DFT results

crystal & system & method & remark & free energy difference at 25 °C between the two points that fix the ωB97M-V barrier (upper minus lower) [kJ/mol] \\
\hline
the aqueous cleavage of the Si-N bond of Si(NHSiH3)(OH)2-NHSiH3 (a cluster model of silicon nitride) by HF with H3O⁺ & 3 further explicit waters, etchant at 1 mol/L, its parts already together, associative path & B3LYP-D4/C-PCM & this method missed its lab check; rough, as its top isn't a saddle; ωB97M-V's Si-N barriers are far below those from measured etch rates & 19.6 \\
aqueous-phase Si–N bond breaking by HF in silicon nitride modeled by the Si(OH)₃-NH₂ cluster & 6 extra explicit H2O, [etchant] = 1 M, associative pathway & B3LYP-D4/C-PCM & this method missed its lab check; ωB97M-V's Si-N barriers are far below those from measured etch rates & 39.8 \\